1. (310) Pr$_3$Si$_2$ surface (P4/mbm, No. 127): r²SCAN surface energy 1.1 J/m2
2. (10$\bar{1}$1) Ti$_4$GeN$_3$ surface (P6$_3$/mmc, No. 194): r2SCAN+rVV10 surface energy 2.1 J/m2
3. (10$\bar{1}$0) WOs$_3$ surface (P6$_3$/mmc, No. 194): r2SCAN+rVV10 surface energy 3.6 J/m2
4. Y3Ge7 (Cmmm), (131) surface: r²SCAN surface energy 0.8 J/m2
5. (121) HfTiRe surface (Imma, No. 74): r²SCAN surface energy 2.5 J/m2
6. Nd2CuTe4 (P21), (001) surface: r²SCAN (remark: perhaps lowered by a distortion) surface energy 0.6 J/m2
7. (112) TiCuSi surface (Pnma, No. 62): r²SCAN surface energy 2.0 J/m2
8. (111) Mg$_2$IrAl surface (F$\bar{4}$3m, No. 216), same facet, different termination: r²SCAN surface energy 1.1 J/m2
9. Mg2In2Te5 (C2), (30-2) surface: r2SCAN+rVV10 surface energy 0.5 J/m2
10. (11$\bar{2}$0) Zr$_2$Ge surface (P$\bar{6}$2m, No. 189): r²SCAN surface energy 2.0 J/m2
11. (0001) NiV$_2$Se$_4$ surface (P$\bar{3}$m1, No. 164): r2SCAN+rVV10 surface energy 0.2 J/m2
12. (107) La$_3$Cu$_4$Sb$_4$ surface (Immm, No. 71): r²SCAN surface energy 0.6 J/m2
13. (001) PdZnIn surface (Cmcm, No. 63): r²SCAN surface energy 1.1 J/m2
14. (210) Li$_2$Ag$_6$Al surface (P4$_2$/mnm, No. 136): r²SCAN surface energy 1.0 J/m2
15. (011) TaFeAs surface (Pnma, No. 62): r²SCAN surface energy 1.5 J/m2
16. (0001) La$_4$Ir$_2$I$_3$ surface (P$\bar{3}$m1, No. 164): r2SCAN+rVV10 surface energy 0.1 J/m2
17. (10$\bar{1}$0) Hf$_4$GaAlC$_2$ surface (P$\bar{6}$m2, No. 187): PBEsol surface energy 2.1 J/m2
18. (21$\bar{3}$1) Chevrel phase CdMo$_6$Se$_8$ surface: r²SCAN (remark: perhaps lowered by a distortion) surface energy 0.4 J/m2
19. (010) Fe$_6$Ga$_2$Al surface (C2/m, No. 12): r²SCAN surface energy 1.7 J/m2
20. (102) Ta$_4$NiB surface (P4/mcc, No. 124), NSP calculation: r²SCAN (remark: perhaps lowered by a distortion) surface energy 3.1 J/m2
21. (223) HfNb$_6$Mo$_2$ surface (C2/m, No. 12): r²SCAN surface energy 2.6 J/m2
22. Cu16MgCd7Si8S32 (Cm), (110) surface: r²SCAN surface energy 0.3 J/m2
23. (010) NiRhSb$_6$ surface (C2/m, No. 12), NSP calculation: PBEsol surface energy 0.7 J/m2
24. (21$\bar{3}$1) h-ZrRuAs surface: r²SCAN surface energy 1.8 J/m2